Within MACE-MPA-0 (machine-learned potential), BaScAu in P4/nmm is found to have a heat of formation of -0.5 eV/atom.
A neutral missing Al atom in rhombohedral Ca₂Rh₃Al in R3̄m (24 atoms per supercell) was studied in r2SCAN meta-GGA, where its DOS near E_F (about ±0.4 eV) equals 0.637 states/eV per atom.
As measured, CdSnO3 (R-3) has a band gap of 3.07 eV (ilmenite). Within LMBJ, ilmenite cadmium metastannate in R3̄ is found to have a calculated largest gap near E_F of 3.442 eV and a calculated HOMO-LUMO gap of 3.442 eV.
Within optPBE-vdW, monoclinic Pd₅Au₂Zn₂ in C2/m is found to have a DOS near E_F (about ±0.4 eV) of 0.510 states/eV per atom.
Within r2SCAN meta-GGA, the (100) surface of orthorhombic ordered In₀.₆Al₀.₄P₀.₄As₀.₆ in Imm2 (6.2-Å-thick slab) is found to have an electron affinity (EA) of 4.7 eV.
monoclinic MgAl₂Se₂Te₂ in C2 was studied in HSE06 hybrid DFT, where its mean interatomic distance between aluminum and its 4 nearest neighbouring atoms equals 2.512 Å.
A neutral O interstitial in Rb2LiAlH6 in P-3m1 (60-atom cell, from the pure elements) was studied in HSE06 hybrid DFT, where its formation enthalpy equals -3.7 eV.
The (001) surface of B1 neptunium monosulfide (5.4-Å-thick slab) was studied in r2SCAN meta-GGA, where its γ_surf equals 0.6 J/m2.
Lu replacing In in CuAl2-type AgIn₂ (substituted fraction x = 1/16) was studied in PET-MAD-S 1.6 (machine-learned potential), where its energy of substitution equals -1.1 eV.
The (110) surface of tetragonal WCu₄Al₃ in P4/mmm (9.7-Å-thick slab) was studied in r2SCAN meta-GGA, where its vacuum work function equals 4.5 eV.
Within MS-B86bl, a neutral missing As atom (4-fold site) in tetragonal ordered SrPd₂P₀.₅As₁.₅ in P4̄m2 (40 atoms per supercell) is found to have a DOS near E_F (about ±0.4 eV) of 0.508 states/eV per atom.
Within DFT (PBEsol), Te substituting for Po in K5CoPoO2 in P4/mmm (1 in 4) is found to have a total spin magnetic moment of the cell of 8 μB and a largest local spin magnetic moment μ_spin of 1.639 μB.
The (010) surface of orthorhombic Sc₂SbBi in Pbcm (10.8-Å-thick slab) was studied in r²SCAN+SOC, where its vacuum work function equals 4.7 eV.
Li replacing Al in hexagonal Ti₂AlN in P6₃/mmc (substituted fraction x = 1/8) was studied in r2SCAN meta-GGA, where its DOS near E_F (about ±0.4 eV) equals 0.467 states/eV per atom.
Sr replacing Ca in hexagonal Ca₂PdAl₃ in P6₃/mmc (substituted fraction x = 1/12) was studied in HSE06 hybrid DFT, where its energy of substitution equals 0.5 eV.
Within HSE06 hybrid DFT, the (100) surface of tetragonal Sc₄SbTe₃ in I4/mmm (5.8-Å-thick slab) (remark: doubtful) is found to have a DOS near E_F (about ±0.2 eV) of 0.532 states/eV per atom.